Task: estimate the B3LYP-D4/C-PCM result for the third intermediate in the aqueous cleavage of the Si-N bond of Si(NH2)(OH)2-N(SiH3)2 (a cluster model of silicon nitride) by HO2⁻ (keeping its O-O bond) (3 further explicit waters, etchant at 1 mol/L, associative path; at this point: adduct).
Answer: Si–N_LG distance (LG: leaving group) 1.854 angstrom

Task: estimate the B3LYP-D4/C-PCM result for the fourth transition state in the aqueous cleavage of the Si-N bond of SiF3-N(SiH3)2 (a cluster model of silicon nitride) by OH⁻ (6 further explicit waters, etchant at 1 mol/L, associative path; at this point: Si-N breaks).
Answer: Si–N_LG distance (LG: leaving group) 2.508 angstrom and absolute value of the imaginary frequency 82 cm^-1

Task: estimate the B3LYP-D4/C-PCM result for the second intermediate in the aqueous cleavage of the Si-N bond of Si(NHSiH3)(OH)2-NHSiH3 (a cluster model of silicon nitride) by acid hydrolysis with H3O⁺ (3 further explicit waters, etchant at 1 mol/L, associative path; at this point: adduct).
Answer: Si–N_LG distance (LG: leaving group) 2.027 angstrom

Task: estimate the ωB97X-D3(BJ) result for an intermediate of the gas-phase ligand exchange Ir(Me-amd)(CO)2 + Si2H6 → IrH(CO)2 + CH3NC(CH3)N(CH3)SiH2SiH3 (singlet, whose only reacting bonds are the old Ir-N and the new Ir-H; Me-amd: N,N'-dimethylacetamidinate).
Answer: Si-N bond distance (bond that forms during the reaction) 3.10 angstrom and Si–N Mayer BO (bond made in the reaction) 0.02